Simulation summary

Q: What does r²SCAN+rVV10 give for intermetallic CrRh3 in Pm-3m?
A: The magnetic moment per atom is 0.41 Bohr magnetons per atom.

Q: What does DFT-HSE06 give for the (110) facet of indium aluminum sulfide (InAlS2) in C2/m (10.1 Å thick layer) (remark: doubtful: it includes the strain energy of another functional's geometry)?
A: The surface energy is 0.59 J/m^2.

Task: estimate the PET-MAD-S 1.6 (machine-learned potential) result for Zn substituting for Ga in Mg2Ir5GaB2 in P4/mbm (1 in 4).
Answer: substitution energy E_sub 0.58 eV

Task: estimate the r²SCAN+rVV10 result for the intermetallic Sc5Co2In4 (100) surface in Pbam (7.5 Å thick layer).
Answer: surface energy 1.50 J/m^2

Q: What does r²SCAN+SOC give for the intermetallic TaRh5Ga4 (110) surface in P4/mmm (4.1 Å thick layer)?
A: The electronic DOS in a window of about ±0.2 eV centered on the Fermi energy is 0.460 states/eV per atom.

Q: What does DFT-PBEsol give for a neutral Sc vacancy in InScN2 in Pmc21 (32-atom cell)?
A: The total magnetic moment per cell is 3 Bohr magnetons.

Q: What does optB86b-vdW+SOC give for the intermetallic Co4PtAl5 (110) surface in P4/mmm (4.0 Å thick layer) (remark: doubtful)?
A: The magnetic moment per atom is 0.25 Bohr magnetons per atom.

Task: estimate the DFT-r2SCAN result for the neutral point defect V_Ti (site 3 of 3) in HfTi3C2Si2 in Pm (32 atoms per supercell).
Answer: electronic DOS in a window of about ±0.4 eV centered on the Fermi energy 0.413 states/eV per atom

Task: estimate the DFT (LDA) result for SrPb2O2Cl2 in C2/m (remark: doubtful: it includes the strain energy of another functional's geometry).
Answer: formation energy per atom -1.90 eV/atom

Q: What does DFT-PBEsol give for the point defect Co_Sn in Sr2PbO4-type Cd2SnO4 (substituted fraction x = 1/4) (remark: doubtful: two programs disagree under PBEsol)?
A: The substitution energy E_sub is 3.06 eV.

Task: estimate the DFT-HSE06 result for the (10-10) facet of scandium silver indium oxide (ScAg2InO4) in P-3m1 (11.2 Å thick layer).
Answer: average nearest-neighbor distance ⟨d_NN⟩ 2.072 Å, film thickness (nucleus to nucleus) 10.46 Å and minimum interatomic distance 2.012 Å

Q: What does rMS-RPBEl give for HfZr2TiS4O4 in C2?
A: The mean atomic volume is 18.7 Å³/atom.

Q: What does HISS give for the intermetallic Sc3IrGa5 (10-10) surface in P-62m (17.1 Å thick layer)?
A: The electronic DOS in a window of about ±0.2 eV centered on the Fermi energy is 0.331 states/eV per atom.

Task: estimate the DFT-r2SCAN result for Cs3K3Te2SSe3 in R3.
Answer: electron effective mass 0.42 m₀

Task: estimate the DFT-PBEsol result for the Hf3C2N (10-10) surface in P-3m1 (11.2 Å thick layer).
Answer: E_vac − E_F 4.33 eV

Task: estimate the DFT-r2SCAN result for the point defect Ge_Li in LiNbO3-type LiTaO3 (substituted fraction x = 1/8).
Answer: lattice parameter along the a axis 5.232 Å, mean distance between the dopant and its 6 nearest neighbours 2.275 Å and per-atom volume change ΔV/V_0 3.562 %

Q: What does TM give for the intermetallic MgGa (110) surface in Cmcm (11.0 Å thick layer) (remark: doubtful)?
A: The electronic DOS in a window of about ±0.2 eV centered on the Fermi energy is 0.277 states/eV per atom.

Task: estimate the DFT-r2SCAN result for intermetallic Ca3Pt4Ga4 in I-42m.
Answer: lattice parameter along the a axis 7.701 Å and cell length c 7.697 Å

Q: What does SevenNet-l3i5 (machine-learned potential) give for ZrGe3O8 in P2?
A: The formation energy per atom is -1.97 eV/atom.

Q: What does r²SCAN+rVV10 give for V2CrS4Se2 in P3m1 (remark: doubtful: the moment doesn't fit the electron count, so bands are partly filled on this k-mesh)?
A: The max. atomic spin moment m_s is 1.014 Bohr magnetons.

Q: What does PET-MAD-S 1.6 (machine-learned potential) give for Rb2InBiBr5Cl in P1?
A: The mean atomic volume is 38.8 Å³/atom.

Task: estimate the DFT-HSE06 result for intermetallic Ru2AgCu3 in Amm2 (remark: doubtful: it includes the strain energy of another functional's geometry).
Answer: formation energy per atom 0.51 eV/atom

Task: estimate the DFT (LDA) result for a sheet of HRhS2.
Answer: CBM depth below vacuum 5.06 eV

Task: estimate the DFT-r2SCAN result for the (11-20) facet of magnesium oxide (MgO) in P6_3mc (8.1 Å thick layer).
Answer: surface energy 1.52 J/m^2
Measurements on MgO (Fm-3m) find a surface energy of 1.2 J/m² (298 K).